r2SCAN+U gives CrF8K2Rb (P2/m) a Cr local moment of 1.62 Bohr magnetons.
r2SCAN+rVV10 gives ClNNp (R-3m) a Np local moment of 2.62 Bohr magnetons and a N local moment of -0.18 Bohr magnetons.
r2SCAN+U+rVV10 predicts that CCoO5 (P1) has a Co local moment of 2.54 Bohr magnetons.
r2SCAN+rVV10 predicts that K3NpSc2Se6 (C2/m) has a Np local moment of 3.69 Bohr magnetons.
r²SCAN gives AmO6PtRa2 (Fm-3m) an Am local moment of 4.57 Bohr magnetons.